barium aluminum sulfide in Cccm by DFT (PBEsol) => static dielectric constant 8.1
CaSr4Se3S2 in Cm by DFT (PBEsol) => static dielectric constant 12.8
CsSrCO3F in P-6m2, +0.75% biaxial strain in the (11-20) plane by DFT (PBEsol) => static dielectric constant 7.5
Al₅C₃N in P6₃mc, -2% equibiaxial strain in (0001) by r2SCAN meta-GGA => static dielectric constant 13.2
BeCdSn2P4 in I-4 by r2SCAN meta-GGA (remark: doubtful) => static dielectric constant 12.7
ferroelectric orthorhombic zirconium(IV) oxide by DFT (PBEsol) => static dielectric constant 26.2; vs lab value: ZrO2 (phase not stated): static permittivity 25 (approximate value)
Ba₂O₈IBr₃ in C2 by DFT (PBEsol) => static dielectric constant 7.4
rubidium lithium yttrium chloride (RbLi₂YCl₆) in R3̄, under 6 GPa by r2SCAN meta-GGA => static dielectric constant 6.7
BaSi₆N₈O in Imm2 by r2SCAN meta-GGA => static dielectric constant 11.7
Y₂B₂O₄SeS in Cm by DFT (PBEsol) => static dielectric constant 10.2
Ca₂MgSbAs in Cmc2₁ by DFT (PBEsol) (remark: doubtful) => static dielectric constant 20.2
Na₂BaSiSe₄ in I4̄2m by DFT (PBEsol) => static dielectric constant 11.2
magnesium niobium bismuth nitride (Mg₄NbBiN₆) in Cm by r2SCAN meta-GGA => static dielectric constant 10.6
cesium rubidium gold bromide (CsRb₅Au₂Br₄) in C2/m, -0.5% equibiaxial strain in (001) by r2SCAN meta-GGA => static dielectric constant 5.2
Rb2SeF4Br2 in I4/mmm by DFT (PBEsol) => static dielectric constant 7.6
rubidium scandium oxide (RbScO₂) in P6₃/mmc, ε_[11̄00] = +2%, uniaxial by DFT (PBEsol) => static dielectric constant 19.8